rVV10 predicts that Ta-site Sr (SrTa) (site 3 of 3) in hexagonal tantalum diselenide in P6̄m2, #187 (1 in 16) has a substitution energy of 1.33 eV.
HSE06 gives orthorhombic BaMgBi₂O₅ in Immm, #71 a calculated band gap of 2.55 eV.
SevenNet-0 (machine-learned potential) predicts that a neutral Ti-on-Cr antisite defect (TiCr) in rhombohedral Ti₄CrCN₄ in R3̄m, #166 (40-atom cell, from the pure elements) has a defect formation energy of -2.94 eV.
HSE06 gives a (001)-oriented tetragonal protactinium tetrachloride surface in I4₁/amd, #141 (9.4 Å film) a largest spin moment on one atom of 0.912 μB.
HISS gives a neutral Ni vacancy in NbCo4Ni in F-43m (24-atom cell) a density of states within about 0.4 eV of the Fermi level of 0.260 states/eV per atom, a spin polarisation near the Fermi level of 1.51 %, a net spin moment of the cell of 25.98 μB and a largest spin moment on one atom of 2.028 μB.
rev-vdW-DF2 gives rhombohedral Pt₃Cu₄ in R3, #146 an energy of formation of -0.09 eV/atom.
r2SCAN gives a neutral Ag-on-Ni antisite defect (AgNi) (6-fold site) in tetragonal AgNi₅Se₈ in I4̄m2, #119 (28-atom cell, from the pure elements) a defect formation energy of 1.58 eV.
r2SCAN+SOC predicts that a (110)-oriented tetragonal Y₅Pd₄In surface in P4/mmm, #123 (9.9 Å film) has a work function of 3.24 eV.
r2SCAN predicts that a neutral Mo-on-W antisite defect (MoW) in trigonal ordered W₀.₅Mo₀.₅Ru₃ in P3̄m1, #164 (48-atom cell) has a density of states within about 0.4 eV of the Fermi level of 0.974 states/eV per atom.
r2SCAN predicts that a neutral Si-on-Fe antisite defect (SiFe) in tetragonal CaFe₂SiP in I4mm, #107 (25-atom cell) has a density of states within about 0.4 eV of the Fermi level of 0.653 states/eV per atom.
HSE06 gives Cu-site In (InCu) in chalcopyrite copper gallium telluride in I4̄2d, #122 (1 in 8) (remark: doubtful: it includes the strain energy of another functional's geometry) a substitution energy of 2.25 eV.
TM predicts that monoclinic CsZnAs in C2/m, #12 (remark: doubtful) has a hole mass (harmonic mean over directions) of 0.307 m_e.